Calculated properties

Compound & Space group & Case & Functional & Remark & Result & observed \\
\hline
Rb$_{2}$Zn$_{2}$OS$_{2}$ & C2/m, no. 12 & neutral S self-interstitial (S$_{i}$), 28-atom supercell, elemental reference states & r²SCAN+rVV10 & - & formation energy 1.52 eV & - \\
Ni$_{2}$AlO$_{4}$ & I4$_{1}$/amd, no. 141 & - & DFT (r2SCAN) & - & lattice constant a 5.722 Å; unit cell dimension c 8.089 Å & - \\
8H-silicon carbide & - & - & GAM & - & theoretical largest gap near E$_{F}$ 2.346 eV; theoretical occupied-unoccupied gap 2.346 eV & band gap 2.86 eV (8H, indirect, exciton gap) \\
Rb2LiRhBr6 & P-3m1 & - & DFT (PBEsol) & - & G$_{Hill}$ 4.87 GPa; E$_{VRH}$ 12.85 GPa; stiffness matrix element C11 27.65 GPa; stiffness matrix element C12 8.78 GPa; stiffness matrix element C13 2.99 GPa & - \\
PtAg$_{3}$Zn$_{4}$ & - & (110)-cut slab, ~8 Å thick, outermost Ag replaced by Cu & GAM & - & theoretical VBM–CBM gap 0.00 eV & - \\
ordered W$_{0.5}$Mo$_{0.5}$ & - & (111)-cut slab, ~7 Å thick, outermost W replaced by Ru & DFT (PBEsol) & - & mean nearest-neighbour (NN) spacing 2.557 Å; geometric thickness (center to center of the outermost atoms) 5.754 Å; separation between a replacement atom and the closest atom in the rest of the thin film 2.441 Å & - \\
MgAuP & P3m1 & (11-20) surface, 10.3 Å film & vdW-DF3-opt1 & - & ionization energy 4.95 eV & - \\
Zr2Pt3Se10 & C2/m & sheet, 2 layers & r²SCAN+D3(BJ) & - & electron effective mass m* 0.63 mₑ & - \\
TiCoAl & Cmcm, no. 63 & - & hybrid DFT (HSE06) & doubtful: it includes the strain energy of another functional's geometry & heat of formation -0.36 eV per atom & - \\
ZrCoSi (010) & Pnma, no. 62 & 5.7 Å slab & DFT (LDA) & - & E$_{vac}$ − E$_{F}$ 4.48 eV & - \\
RuIrO$_{4}$ (110) & I4$_{1}$md, no. 109 & 6.7 Å slab & PBEsol+DMFT & - & largest lasting magnetic moment of any d shell in the paramagnetic regime 0.608 μB; largest instantaneous d-shell magnetic moment 1.673 μB; ratio of the quasiparticle effective mass to the band mass 1.266 & - \\
NaAlSi & P4/nmm, no. 129 & Zn-on-Si substitution (ZnSi), 1/8 substitution & DFT (PBEsol) & - & D(E) averaged from about 0.4 eV below to about 0.4 eV above E$_{F}$ 0.238 states/eV per atom & - \\